Calculated properties

| Compound | Symmetry | Theory | Unscreened plasma energy of free electrons [eV] | Lowest plasmon [eV] | Plasmonic quality −ε1/ε2 at 633 nm | Sunlight absorbed by an opaque piece [%] | Daylight through a 10 nm film [%] | Mean interband ε2 from 800 to 2500 nm |
|---|---|---|---|---|---|---|---|---|
| PmPo | Fm3̄m, cubic | r2SCAN+rVV10 | 5.43 | 10.12 | 0.03 | 49 | 74 | 3.6 |